ZrPTe [P4/nmm]; r2SCAN+rVV10; field gradient Vzz (Zr): -0.02 ×10²¹ V/m²; field gradient Vzz (P): -9.31 ×10²¹ V/m²; field gradient's asymmetry (P): 0.00; field gradient Vzz (Te): -2.40 ×10²¹ V/m²; field gradient's asymmetry (Te): 0.00
MnSnSb [Fmmm], 121Sb Mössbauer spectrum; r²SCAN; isomer shift against InSb (Sb): -1.87 mm/s; quadrupole coupling (Sb): 5.36 mm/s; field gradient Vzz (Sb): -12.2 ×10²¹ V/m²; field gradient's asymmetry (Sb): 0.72
Ag₂ZnO₂ [P4₃2₁2]; r²SCAN; mean Bader charge (Ag): 0.49 e; mean Bader charge (Zn): 1.30 e; mean Bader charge (O): -1.14 e
CrP [P6̄m2]; r²SCAN; plasma frequency: 4.36 eV; rms Fermi velocity: 4.36 ×10⁵ m/s; resistivity times mean free path: 11.6 ×10⁻¹⁶ Ω m²; lowest plasma frequency: 4.25 eV; highest plasma frequency: 4.58 eV; resistivity times mean free path along best axis: 10.9 ×10⁻¹⁶ Ω m²
Na₃USn₂Te₆ [C2/m]; r2SCAN+rVV10; energy above hull: 9 meV/atom; cohesive energy: 3.41 eV/atom; density: 5.69 g/cm³; formation energy with spin-orbit coupling: -0.803 eV/atom
Ba₃CaU₂O₉ [P3̄m1]; r2SCAN+U; mean Bader charge (Ba): 1.60 e; mean Bader charge (Ca): 1.57 e; mean Bader charge (U): 2.75 e; mean Bader charge (O): -1.32 e
AgTi4Se8 [F-43m]; r²SCAN; electrons per atom (filled shells, Ag 4d): 9.7; band centre from the Fermi level (filled shells, Ag 4d): -4.17 eV; electrons per atom (filled shells, Ti 3d): 2.6; band centre from the Fermi level (filled shells, Ti 3d): -2.93 eV; electrons per atom (filled shells, Se 4p): 4.6; band centre from the Fermi level (filled shells, Se 4p): -3.18 eV
Ra₂MgF₆ [I4/mmm]; r2SCAN shifted to the HSE06 gap; refractive index at long wavelengths: 1.56; electronic permittivity: 2.44; refractive index at 589 nm: 1.57; birefringence at long wavelengths: 0.002; birefringence at 589 nm: 0.001; Abbe number: 97